formula	case	theory	remark	result
H2O2 + Al(OH)2(NHAl(OH)2(H2O))(H2O) → Al(OH)2(OOH)(H2O) + Al(OH)2(NH2)(H2O) in aqueous solution	undissociated molecules at 1 mol/L in pure water, no explicit solvent	DLPNO-CCSD(T)/CBS//B3LYP-D4 plus ωB97M-V/SMD solvation	checked against only a few measurements	Gibbs free energy of reaction at 25 °C -24.6 kJ mol⁻¹
gas-phase dipolar dissociation e⁻ + InF3(C2H4) → InF3⁻ + C2H4⁺ + e⁻	-	PBE0-D3(BJ)//ωB97X-D3(BJ)	not checked against measurements	0 K thermochemical threshold energy 8.48 eV